Simulation summary

1. adlayer of cod molecules on the (0001) surface of ruthenium, 1.02 nm² cell, cod: 1,5-cyclooctadiene: RPBE//rev-vdW-DF2 (remark: not checked against measurements) average adsorption energy per adsorbate at a coverage of 1.0 nm⁻² (negative if bound) -0.11 eV, average adsorption energy per adsorbate at a coverage of 2.0 nm⁻² (negative if bound) 0.17 eV, average adsorption energy per adsorbate at a coverage of 2.9 nm⁻² (negative if bound) 0.45 eV, average adsorption energy per adsorbate at a coverage of 3.9 nm⁻² (negative if bound) 1.12 eV
2. NH3 adlayer on Si-terminated MnP-type RhSi(011) (b < a < c), cell cross-section 1.58 nm^2: RPBE//rev-vdW-DF2 (remark: not checked against measurements; at best metastable in rev-vdW-DF2) average adsorption energy per adsorbate at a coverage of 5.1 nm⁻² (negative if bound) -0.25 eV
3. an adlayer of NO on Al/Co-terminated CoAl(110), 0.91 nm² cell: rev-vdW-DF2 (remark: not checked against measurements) average adsorption energy per adsorbate at a coverage of 15.4 nm⁻² (negative if bound) -1.74 eV, average adsorption energy per adsorbate at a coverage of 17.6 nm⁻² (negative if bound) -1.48 eV
4. adlayer of tmeda on Co/Si-terminated CoSi2(110), 1.21 nm² cell, tmeda: tetramethylethylenediamine: rev-vdW-DF2 (remark: not checked against measurements) average adsorption energy per adsorbate at a coverage of 0.8 nm⁻² (negative if bound) -1.50 eV, average adsorption energy per adsorbate at a coverage of 1.6 nm⁻² (negative if bound) -1.31 eV, average adsorption energy per adsorbate at a coverage of 2.5 nm⁻² (negative if bound) -1.02 eV
5. CO* on Al-terminated γ-TiAl(110), cell cross-section 1.37 nm^2: optB88-vdW//rev-vdW-DF2 (remark: not checked against measurements) average adsorption energy per adsorbate at a coverage of 10.2 nm⁻² (negative if bound) -1.14 eV, average adsorption energy per adsorbate at a coverage of 13.1 nm⁻² (negative if bound) -0.98 eV, average adsorption energy per adsorbate at a coverage of 16.1 nm⁻² (negative if bound) -0.86 eV, average adsorption energy per adsorbate at a coverage of 17.5 nm⁻² (negative if bound) -0.80 eV
6. an adlayer of atomic Zn on Ni(111), 0.85 nm² cell: rev-vdW-DF2 (remark: not checked against measurements; lies above a mixture of thinner and denser layers in rev-vdW-DF2) average adsorption energy per adsorbate at a coverage of 4.7 nm⁻² (negative if bound) -1.55 eV, average adsorption energy per adsorbate at a coverage of 7.1 nm⁻² (negative if bound) -1.62 eV, average adsorption energy per adsorbate at a coverage of 9.4 nm⁻² (negative if bound) -1.63 eV
7. CO(ads) on tetragonal MoSi2(112), Si termination, cell cross-section 1.24 nm^2: r2SCAN+rVV10//rev-vdW-DF2 (remark: not checked against measurements; the surface itself rearranges) average adsorption energy per adsorbate at a coverage of 6.5 nm⁻² (negative if bound) -0.74 eV, average adsorption energy per adsorbate at a coverage of 8.1 nm⁻² (negative if bound) -0.74 eV, average adsorption energy per adsorbate at a coverage of 9.7 nm⁻² (negative if bound) -0.70 eV
8. CH3 overlayer on Rh(111), cell cross-section 1.01 nm^2: optB88-vdW//rev-vdW-DF2 (remark: at best metastable in rev-vdW-DF2; a forced packing, past saturation) average adsorption energy per adsorbate at a coverage of 12.9 nm⁻² (negative if bound) -1.03 eV
9. CO adlayer on Al-terminated Al3Ta(110), cell cross-section 1.4 nm^2: r2SCAN+rVV10//rev-vdW-DF2 (remark: not checked against measurements) average adsorption energy per adsorbate at a coverage of 0.7 nm⁻² (negative if bound) -0.94 eV, average adsorption energy per adsorbate at a coverage of 2.2 nm⁻² (negative if bound) -0.89 eV, average adsorption energy per adsorbate at a coverage of 4.3 nm⁻² (negative if bound) -0.83 eV, average adsorption energy per adsorbate at a coverage of 6.5 nm⁻² (negative if bound) -0.85 eV, average adsorption energy per adsorbate at a coverage of 8.6 nm⁻² (negative if bound) -0.83 eV, average adsorption energy per adsorbate at a coverage of 10.8 nm⁻² (negative if bound) -0.81 eV
10. C6H6 adlayer on Al-terminated Al3Ti(110), cell cross-section 1.4 nm^2: optB88-vdW//rev-vdW-DF2 (remark: not checked against measurements; the surface itself rearranges; at best metastable in rev-vdW-DF2; a forced packing, past saturation) average adsorption energy per adsorbate at a coverage of 4.3 nm⁻² (negative if bound) 1.08 eV
11. NH3 adlayer on the Si/Ti-terminated C54-TiSi2(131) surface (a < b < c), cell cross-section 1.11 nm^2: r2SCAN+rVV10//rev-vdW-DF2 (remark: not checked against measurements) average adsorption energy per adsorbate at a coverage of 0.9 nm⁻² (negative if bound) -1.57 eV, average adsorption energy per adsorbate at a coverage of 3.6 nm⁻² (negative if bound) -1.19 eV, average adsorption energy per adsorbate at a coverage of 5.4 nm⁻² (negative if bound) -0.91 eV, average adsorption energy per adsorbate at a coverage of 6.3 nm⁻² (negative if bound) -0.82 eV
12. an adlayer of AlCl on Cu(111), 0.9 nm² cell: optB88-vdW//rev-vdW-DF2 (remark: not checked against measurements; lies above a mixture of thinner and denser layers in rev-vdW-DF2) average adsorption energy per adsorbate at a coverage of 3.3 nm⁻² (negative if bound) -2.18 eV, average adsorption energy per adsorbate at a coverage of 4.4 nm⁻² (negative if bound) -2.17 eV, average adsorption energy per adsorbate at a coverage of 7.8 nm⁻² (negative if bound) -2.23 eV
13. an adlayer of AlCl on Pt(111), 1.29 nm² cell: RPBE//rev-vdW-DF2 (remark: not checked against measurements; the surface itself rearranges; lies above a mixture of thinner and denser layers in rev-vdW-DF2) average adsorption energy per adsorbate at a coverage of 11.7 nm⁻² (negative if bound) -2.16 eV
14. PF3 adsorbed on Ni/Si-terminated NiSi(111), cell cross-section 1.16 nm^2: RPBE//rev-vdW-DF2 (remark: not checked against measurements) average adsorption energy per adsorbate at a coverage of 0.9 nm⁻² (negative if bound) -0.30 eV, average adsorption energy per adsorbate at a coverage of 1.7 nm⁻² (negative if bound) -0.27 eV, average adsorption energy per adsorbate at a coverage of 2.6 nm⁻² (negative if bound) -0.27 eV, average adsorption energy per adsorbate at a coverage of 3.5 nm⁻² (negative if bound) -0.15 eV, average adsorption energy per adsorbate at a coverage of 4.3 nm⁻² (negative if bound) 0.00 eV, average adsorption energy per adsorbate at a coverage of 5.2 nm⁻² (negative if bound) 0.24 eV
15. (100) facet of δ-Ni2Si (b < a < c setting), Ni-terminated, with adsorbed CH3, cell cross-section 1.05 nm^2: RPBE//rev-vdW-DF2 (remark: not checked against measurements) average adsorption energy per adsorbate at a coverage of 9.6 nm⁻² (negative if bound) -1.13 eV
16. adlayer of cod on Al/Ir-terminated IrAl(110), 1.79 nm² cell, cod: 1,5-cyclooctadiene: RPBE//rev-vdW-DF2 (remark: not checked against measurements) average adsorption energy per adsorbate at a coverage of 0.6 nm⁻² (negative if bound) -0.14 eV, average adsorption energy per adsorbate at a coverage of 1.1 nm⁻² (negative if bound) 0.03 eV, average adsorption energy per adsorbate at a coverage of 1.7 nm⁻² (negative if bound) 0.12 eV, average adsorption energy per adsorbate at a coverage of 2.2 nm⁻² (negative if bound) 0.18 eV, average adsorption energy per adsorbate at a coverage of 2.8 nm⁻² (negative if bound) 0.27 eV, average adsorption energy per adsorbate at a coverage of 3.4 nm⁻² (negative if bound) 0.72 eV
17. overlayer of NO species on the ScSi(010) slab terminated by both Sc and Si atoms (bulk axes c < a < b), cell cross-section 1.16 nm^2: RPBE//rev-vdW-DF2 (remark: not checked against measurements; at best metastable in rev-vdW-DF2) average adsorption energy per adsorbate at a coverage of 0.9 nm⁻² (negative if bound) -2.65 eV
18. adlayer of tmeda on Co(0001), 1.33 nm² cell, tmeda: tetramethylethylenediamine: r2SCAN+rVV10//rev-vdW-DF2 (remark: not checked against measurements) average adsorption energy per adsorbate at a coverage of 0.8 nm⁻² (negative if bound) -1.86 eV, average adsorption energy per adsorbate at a coverage of 1.5 nm⁻² (negative if bound) -1.58 eV, average adsorption energy per adsorbate at a coverage of 2.3 nm⁻² (negative if bound) -1.30 eV, average adsorption energy per adsorbate at a coverage of 3.0 nm⁻² (negative if bound) -1.10 eV
19. PF3 adsorbed on Co/Si-terminated CoSi(100), cell cross-section 1.17 nm^2: r2SCAN+rVV10//rev-vdW-DF2 (remark: not checked against measurements; the slab's lower magnetic state isn't used) average adsorption energy per adsorbate at a coverage of 0.9 nm⁻² (negative if bound) -2.22 eV, average adsorption energy per adsorbate at a coverage of 1.7 nm⁻² (negative if bound) -2.23 eV, average adsorption energy per adsorbate at a coverage of 2.6 nm⁻² (negative if bound) -2.26 eV, average adsorption energy per adsorbate at a coverage of 3.4 nm⁻² (negative if bound) -2.26 eV, average adsorption energy per adsorbate at a coverage of 4.3 nm⁻² (negative if bound) -2.26 eV, average adsorption energy per adsorbate at a coverage of 5.1 nm⁻² (negative if bound) -2.26 eV
20. C6H6 adsorbed on N/Ti-terminated TiN(100), cell cross-section 1.07 nm^2: r2SCAN+rVV10//rev-vdW-DF2 (remark: not checked against measurements) average adsorption energy per adsorbate at a coverage of 0.9 nm⁻² (negative if bound) -0.78 eV, average adsorption energy per adsorbate at a coverage of 1.9 nm⁻² (negative if bound) -0.77 eV, average adsorption energy per adsorbate at a coverage of 2.8 nm⁻² (negative if bound) -0.77 eV
21. an adlayer of PF3 on Si-terminated Mo5Si3(110), 1.01 nm² cell: optB88-vdW//rev-vdW-DF2 (remark: not checked against measurements; at best metastable in rev-vdW-DF2; a forced packing, past saturation) average adsorption energy per adsorbate at a coverage of 6.0 nm⁻² (negative if bound) -0.39 eV
22. an adlayer of N(CH3)3 on Al-terminated θ-CuAl2(001), 1.46 nm² cell: r2SCAN+rVV10//rev-vdW-DF2 (remark: not checked against measurements) average adsorption energy per adsorbate at a coverage of 0.7 nm⁻² (negative if bound) -1.06 eV, average adsorption energy per adsorbate at a coverage of 1.4 nm⁻² (negative if bound) -1.00 eV, average adsorption energy per adsorbate at a coverage of 2.1 nm⁻² (negative if bound) -0.94 eV, average adsorption energy per adsorbate at a coverage of 2.7 nm⁻² (negative if bound) -0.90 eV
23. NH3 adsorbate layer on Si-terminated IrSi(011), indexed with b < a < c, cell cross-section 1.57 nm^2: optB88-vdW//rev-vdW-DF2 (remark: not checked against measurements; the program warned about an electronic state) average adsorption energy per adsorbate at a coverage of 5.1 nm⁻² (negative if bound) -0.74 eV
24. NO adsorbed on Al/Rh-terminated RhAl(110), cell cross-section 1.01 nm^2: r2SCAN+rVV10//rev-vdW-DF2 (remark: not checked against measurements; at best metastable in rev-vdW-DF2; lies above a mixture of thinner and denser layers in rev-vdW-DF2) average adsorption energy per adsorbate at a coverage of 12.9 nm⁻² (negative if bound) -1.27 eV